First-principles data

the gas-phase ion-pair formation e⁻ + Mo(NCMe) → Mo⁻ + MeCN⁺ + e⁻ (NCMe: acetonitrile) was studied in ωB97M-V//ωB97X-D3(BJ) (remark: not checked against measurements), where its Eth (thermochemical, 0 K) equals 11.83 eV.

the gas-phase dissociative electron attachment e⁻ + AlMe2(dmp) → AlMe2 + dmp⁻ (dmp: 3-dimethylaminopropyl) was studied in ωB97M-V//ωB97X-D3(BJ) (remark: not checked against measurements), where its Eth (thermochemical, 0 K) equals 4.45 eV.

Within CCSD(T)//ωB97X-D3(BJ), the reaction W(NH3)(g) + e⁻ → W⁻(g) + NH3(g) (remark: not checked against measurements) is found to have an Eth (thermochemical, 0 K) of -0.04 eV.

gas-phase dissociative attachment (e + YCl2(SH) → SH + YCl2⁻) was studied in ωB97M-V//ωB97X-D3(BJ) (remark: not checked against measurements), where its Eth (thermochemical, 0 K) equals 2.47 eV.

Within ωB97M-V//ωB97X-D3(BJ), the Br-loss channel forming SiI3⁻ in DEA to gaseous SiBrI3 (remark: not checked against measurements) is found to have an Eth (thermochemical, 0 K) of 0.22 eV.

Within B2GP-PLYP-D3(BJ)//ωB97X-D3(BJ), dissociative electron attachment to gas-phase ClO producing O⁻ and Cl (remark: not checked against measurements) is found to have an Eth (thermochemical, 0 K) of 1.14 eV.

the gas-phase dissociative electron attachment e⁻ + i-C3F7CN → CF3CFCN⁻ + CF3 (parent molecule: heptafluoroisobutyronitrile) was studied in PBE0-D3(BJ)//ωB97X-D3(BJ) (remark: not checked against measurements), where its Eth (thermochemical, 0 K) equals 0.61 eV.

Within B2GP-PLYP-D3(BJ)//ωB97X-D3(BJ), MoOBr⁺ formation from gas-phase MoO2Br (e⁻ + MoO2Br → MoOBr⁺ + O + 2e⁻) (remark: not checked against measurements) is found to have an Eth (thermochemical, 0 K) of 14.58 eV.

the gas-phase dissociative ionization e⁻ + SnF(NH2)2 → Sn(NH2)2 + F⁺ + 2 e⁻ was studied in CCSD(T)//ωB97X-D3(BJ) (remark: not checked against measurements), where its Eth (thermochemical, 0 K) equals 20.45 eV.

cleavage of the ZnH–vinyl bond upon electron attachment to the isolated molecule to give ZnH and the C2H3⁻ anion was studied in r2SCAN-D4//ωB97X-D3(BJ) (remark: not checked against measurements), where its Eth (thermochemical, 0 K) equals 2.75 eV.

the gas-phase dissociative electron attachment e⁻ + Ru(tBu-dad) → Ru + tBu-dad⁻ (tBu-dad: 1,4-di-tert-butyl-1,4-diazabutadiene) was studied in r2SCAN-D4//ωB97X-D3(BJ) (remark: not checked against measurements; a ground state's spin is unsure; an atom's spin-orbit lowering may be too small), where its Eth (thermochemical, 0 K) equals 2.34 eV.

the gas-phase dissociative electron attachment e⁻ + Ni(vtms)(CO)2 → Ni(CO)2⁻ + SiMe3(vinyl) (vtms: vinyltrimethylsilane) was studied in ωB97M-V//ωB97X-D3(BJ) (remark: not checked against measurements; the double hybrid and the other functionals disagree), where its Eth (thermochemical, 0 K) equals 1.01 eV.